Calculated properties

Q: What does PBEsol give for Pd₂MoTi₃ [#164] (at 16 GPa)?
A: The N(E) within ~0.4 eV of EF is 0.936 states/eV per atom.

Task: estimate the vdW-DF-cx result for InTlKF₇ [#71] (Imm2 order with 100% unlike pairs) (remark: doubtful: it includes the strain energy of another functional's geometry).
Answer: E − E(Amm2 ordering) -2.462 meV/atom

Q: What does r2SCAN give for FeLuC₂ [#129]?
A: The theoretical energy band gap is 0.00 eV.

Task: estimate the PBE+U result for GdAg3Si2 [Imma].
Answer: atomic volume 19.2 A^3/atom